La2Pd15Au2 [R-3m] by DFT-r2SCAN -> electrons per atom (filled shells, La 5d) 1.8, band centre from the Fermi level (filled shells, La 5d) -2.69 eV, electrons per atom (filled shells, La 4f) 0.2, band centre from the Fermi level (filled shells, La 4f) -1.98 eV, electrons per atom (filled shells, Pd 4d) 9.3, band centre from the Fermi level (filled shells, Pd 4d) -2.52 eV
LaTaCo [P4/nmm] by DFT-r2SCAN -> electrons per atom (filled shells, La 5d) 2.5, band centre from the Fermi level (filled shells, La 5d) -1.71 eV, electrons per atom (filled shells, La 4f) 0.2, band centre from the Fermi level (filled shells, La 4f) -1.34 eV, electrons per atom (filled shells, Ta 5d) 4.0, band centre from the Fermi level (filled shells, Ta 5d) -2.32 eV
Rb5F6 [C2/m] by DFT-r2SCAN -> electrons per atom (filled shells, Rb 4p) 6.0, band centre from the Fermi level (filled shells, Rb 4p) -7.19 eV, electrons per atom (filled shells, F 2p) 5.7, band centre from the Fermi level (filled shells, F 2p) -0.54 eV
ScSb2S4Br [C2/m] by r²SCAN+rVV10 -> electrons per atom (filled shells, Sc 3d) 1.6, electrons per atom (filled shells, Sb 5s) 1.9, band centre from the valence band top (filled shells, Sb 5s) -7.99 eV, electrons per atom (filled shells, Sb 5p) 2.4, electrons per atom (filled shells, S 3p) 4.6, band centre from the valence band top (filled shells, S 3p) -2.43 eV
CeAm2O6 [P-3m1] by DFT-r2SCAN -> electrons per atom (filled shells, Ce 5d) 1.3, band centre from the Fermi level (filled shells, Ce 5d) -3.97 eV, electrons per atom (filled shells, Ce 4f) 0.9, band centre from the Fermi level (filled shells, Ce 4f) -2.36 eV, electrons per atom (filled shells, Am 6d) 1.2, band centre from the Fermi level (filled shells, Am 6d) -4.15 eV
Cu2Au12Zn5 [C2/m] by DFT-r2SCAN -> electrons per atom (filled shells, Cu 3d) 9.8, band centre from the Fermi level (filled shells, Cu 3d) -2.35 eV, electrons per atom (filled shells, Au 5d) 9.8, band centre from the Fermi level (filled shells, Au 5d) -4.73 eV, electrons per atom (filled shells, Zn 3d) 10, band centre from the Fermi level (filled shells, Zn 3d) -7.71 eV
Rb3NaMn2O8 [P-3m1] by r²SCAN+U -> electrons per atom (filled shells, Rb 4p) 6.0, band centre from the valence band top (filled shells, Rb 4p) -9.85 eV, electrons per atom (filled shells, Mn 3d) 4.8, band centre from the valence band top (filled shells, Mn 3d) -5.20 eV, electrons per atom (filled shells, O 2p) 4.8, band centre from the valence band top (filled shells, O 2p) -3.30 eV
Fr2SnAs2S6 [P-3m1] by r²SCAN+rVV10 -> electrons per atom (filled shells, S 3p) 4.7, band centre from the valence band top (filled shells, S 3p) -2.34 eV
Zr2RuB6 [Pbam] by DFT-r2SCAN -> electrons per atom (filled shells, Zr 4d) 2.9, band centre from the Fermi level (filled shells, Zr 4d) -4.08 eV, electrons per atom (filled shells, Ru 4d) 7.1, band centre from the Fermi level (filled shells, Ru 4d) -3.87 eV, electrons per atom (filled shells, B 2p) 2.5, band centre from the Fermi level (filled shells, B 2p) -5.39 eV
Rh5SnGe [P4/mmm] by DFT-r2SCAN -> electrons per atom (filled shells, Ge 4s) 1.3, band centre from the Fermi level (filled shells, Ge 4s) -9.67 eV, electrons per atom (filled shells, Ge 4p) 2.7, band centre from the Fermi level (filled shells, Ge 4p) -4.16 eV
VPd12Bi3 [P4/mmm] by DFT-r2SCAN -> electrons per atom (filled shells, V 3d) 3.6, band centre from the Fermi level (filled shells, V 3d) -1.80 eV, electrons per atom (filled shells, Pd 4d) 9.3, band centre from the Fermi level (filled shells, Pd 4d) -2.96 eV, electrons per atom (filled shells, Bi 6s) 1.7, band centre from the Fermi level (filled shells, Bi 6s) -11.49 eV
LaCeCu2O2Se2 [P4mm] by DFT-r2SCAN -> electrons per atom (filled shells, La 5d) 1.3, band centre from the valence band top (filled shells, La 5d) -5.05 eV, electrons per atom (filled shells, La 4f) 0.2, band centre from the valence band top (filled shells, La 4f) -4.05 eV, electrons per atom (filled shells, Ce 5d) 1.3, band centre from the valence band top (filled shells, Ce 5d) -5.05 eV
ScInVCl6 [P-31c] by r²SCAN+U+rVV10 -> electrons per atom (filled shells, Cl 3p) 5.5, band centre from the valence band top (filled shells, Cl 3p) -3.70 eV
Cr4InGaN2 [P-6m2] by DFT-r2SCAN -> electrons per atom (filled shells, Ga 4s) 1.1, band centre from the Fermi level (filled shells, Ga 4s) -6.98 eV, electrons per atom (filled shells, Ga 4p) 2.3, band centre from the Fermi level (filled shells, Ga 4p) -3.79 eV, electrons per atom (filled shells, N 2p) 4.2, band centre from the Fermi level (filled shells, N 2p) -5.73 eV
Sc2Rh5Sb [Pbam] by DFT-r2SCAN -> electrons per atom (filled shells, Sb 5p) 3.3, band centre from the Fermi level (filled shells, Sb 5p) -4.56 eV
YCu4Al [Cmmm] by DFT-r2SCAN -> electrons per atom (filled shells, Y 4d) 2.3, band centre from the Fermi level (filled shells, Y 4d) -2.44 eV, electrons per atom (filled shells, Cu 3d) 9.7, band centre from the Fermi level (filled shells, Cu 3d) -3.28 eV, electrons per atom (filled shells, Al 3p) 2.8, band centre from the Fermi level (filled shells, Al 3p) -3.16 eV
ScHfCo2Al4 [Amm2] by DFT-r2SCAN -> electrons per atom (filled shells, Al 3p) 2.4, band centre from the Fermi level (filled shells, Al 3p) -3.13 eV
K2LiV5O14·5H2O [P-1] by DFT-r2SCAN -> electrons per atom (filled shells, H 1s) 0.3, band centre from the valence band top (filled shells, H 1s) -6.22 eV
Tl2Pb3ThTe6 [C2/m] by r²SCAN+rVV10 -> electrons per atom (filled shells, Th 6d) 2.4, electrons per atom (filled shells, Th 5f) 0.6, band centre from the valence band top (filled shells, Th 5f) -1.38 eV, electrons per atom (filled shells, Te 5s) 1.7, band centre from the valence band top (filled shells, Te 5s) -10.73 eV, electrons per atom (filled shells, Te 5p) 4.4
Ag2GeTeO6 [P-31c] by DFT-r2SCAN -> electrons per atom (filled shells, Te 5s) 0.8, band centre from the valence band top (filled shells, Te 5s) -10.70 eV, electrons per atom (filled shells, Te 5p) 1.3, band centre from the valence band top (filled shells, Te 5p) -6.36 eV, electrons per atom (filled shells, O 2p) 5.0, band centre from the valence band top (filled shells, O 2p) -3.73 eV
CsYMgSe3 [Cmcm] by r²SCAN+rVV10 -> electrons per atom (filled shells, Cs 5p) 6.0, band centre from the valence band top (filled shells, Cs 5p) -7.70 eV, electrons per atom (filled shells, Y 4d) 1.8, electrons per atom (filled shells, Se 4p) 5.0, band centre from the valence band top (filled shells, Se 4p) -1.48 eV
PtAgAuZn [P4mm] by DFT-r2SCAN -> electrons per atom (filled shells, Pt 5d) 9.3, band centre from the Fermi level (filled shells, Pt 5d) -3.00 eV, electrons per atom (filled shells, Ag 4d) 9.9, band centre from the Fermi level (filled shells, Ag 4d) -4.51 eV, electrons per atom (filled shells, Au 5d) 9.8, band centre from the Fermi level (filled shells, Au 5d) -4.82 eV
C12H10ClIN2 [P-1] by r²SCAN+rVV10 -> electrons per atom (filled shells, I 5p) 5.7, band centre from the valence band top (filled shells, I 5p) -0.15 eV, electrons per atom (filled shells, Cl 3p) 5.0, band centre from the valence band top (filled shells, Cl 3p) -3.70 eV
K9Fe2S7 [P2_13] by r²SCAN+rVV10 -> electrons per atom (filled shells, K 3p) 6.0, band centre from the valence band top (filled shells, K 3p) -13.88 eV, electrons per atom (filled shells, Fe 3d) 6.3, band centre from the valence band top (filled shells, Fe 3d) -3.26 eV, electrons per atom (filled shells, S 3p) 5.2, band centre from the valence band top (filled shells, S 3p) -1.85 eV